Computed values

r²SCAN+rVV10 predicts that NiCu2 [P-3m1] has a theoretical band gap of 0.00 eV.

an optimally tuned hybrid with spin-orbit coupling predicts that Sr3In2P4 [Pnnm] has a theoretical band gap of 1.43 eV.

HSE06 predicts that Li24Nb7WO32 [Cm, monoclinic] has a theoretical band gap of 1.67 eV.

r²SCAN+rVV10 predicts that CeCoSb2 [P4/nmm, tetragonal] has a theoretical band gap of 0.00 eV.

HSE06+D3 gives YBiSe3 [Pnma, orthorhombic] a theoretical band gap of 1.86 eV.

r²SCAN+rVV10 gives GaAlTe3 [Cc, monoclinic] a theoretical band gap of 0.99 eV.

an optimally tuned hybrid with spin-orbit coupling predicts that Mg2CdWO6 [R3, rhombohedral] has a theoretical band gap of 4.92 eV.

HSE06 gives NaNdO2 [R-3m, rhombohedral] (remark: 4f levels left out) a theoretical band gap of 5.56 eV.

r²SCANh predicts that Sn2TaNb(PO4)6 [R3, rhombohedral] has a theoretical band gap of 4.76 eV.

r²SCAN gives orthorhombic LaTiO3 a theoretical band gap of 0.00 eV. In the lab, LaTiO3 (Pnma) shows a band gap of 0.2 eV (orthorhombic perovskite, Mott gap).

HSE06 predicts that TlAs [C2/m, monoclinic] has a theoretical band gap of 0.00 eV.

r²SCAN gives La12Ni23Rh36Be [P-6m2] a theoretical band gap of 0.00 eV.